DFT results

compound & symmetry & case & functional & remark & result & measured \\
\hline
NaLi2NbSi4O12 & P21 & - & r2SCAN & - & Wulff-shape surface energy Σγ_hkl A$_{hkl}$/ΣA_hkl 0.29 J/m^2; percentage of total facet area from the dominant form in the equilibrium morphology 84 % & - \\
La$_{2}$O$_{4}$ & C2/m, monoclinic & - & PBEsol & - & density 6.04 g/cm³; ΔE vs. competing phases 115 meV/atom & - \\
Ta$_{2}$HfZnO$_{8}$ & P-42$_{1}$m, tetragonal & - & HSE06, of the electrons alone, at long wavelengths & - & birefringence Δn 0.070; n 2.115 & - \\
titanium dioxide-II & - & (021) facet & r2SCAN & - & surface energy σ 1.12 J/m^2 & TiO2 (rutile, P42/mnm): mean surface energy = 2.2 J/m² (calorimetry) \\
Ba4Sb3 & I-43d & - & r²SCAN+rVV10 & - & E$_{form}$ -1.28 eV atom⁻¹ & - \\
ZrPtSbS$_{4}$Br$_{3}$ & P-1, triclinic & - & r²SCAN+rVV10 & - & volume 26.8 Å³/atom & - \\
SeO$_{2}$ (selenium dioxide) & P2$_{1}$2$_{1}$2$_{1}$, orthorhombic & - & G0W0@r²SCAN (with r²SCAN's spin-orbit coupling added) & - & theoretical direct QP gap (G₀W₀+SOC) 5.49 eV; theoretical difference between the direct and fundamental band gaps (G0W0+SOC) 0.00 eV & - \\
Sc(TeO3)(OH) & P21/m & (001) surface & r²SCAN+rVV10 & - & valence band maximum below the vacuum level 6.00 eV & - \\
K$_{2}$Ti$_{4}$O$_{9}$ (potassium tetratitanate) & C2/m, monoclinic & - & r²SCAN+rVV10 & - & bulk elastic modulus 83 GPa & - \\
Al$_{2}$Zr$_{2}$SiTe & Cmcm, orthorhombic & - & r²SCAN+rVV10 & - & theoretical VBM–CBM gap 0.00 eV & - \\
GaBe$_{2}$CuTe$_{4}$ & I-42m, tetragonal & H$_\text{i}$ center & r²SCAN+rVV10, against HSE06's band edges & - & deepest defect level measured from the nearest band edge 0.52 eV; donor level below the CBM 1.09 eV; acceptor CTL w.r.t. VBM 0.52 eV; ΔE$_{form}$(H_i, q = +1) at the VBM 1.53 eV & - \\
GaMg$_{11}$Se$_{8}$S$_{4}$ & P1, triclinic & (10-1) facet & r2SCAN & perhaps lowered by a distortion & surface energy σ 0.67 J/m^2 & - \\
rock-salt strontium sulfide & Fm-3m, cubic & - & r²SCAN+rVV10 & - & density 3.65 g/cm³; atomization energy per atom 5.00 eV atom⁻¹ & density = 3.7 g/cm³ (NaCl type), cohesive energy = 218.4 kcal/mol, or 4.735 eV per atom (experimental atomization energy per formula unit) \\
Mg15Hf16GeN32 & P-4m2 & - & r²SCANh & - & theoretical VBM–CBM gap 0.10 eV & - \\
NiPdTe & P4/nmm & - & r²SCAN+rVV10 & - & volume 16.6 Å³/atom & - \\
FeB-type LaSi & Pnma & (102) surface & r²SCAN+rVV10 & - & surface energy σ 1.14 J/m^2 & - \\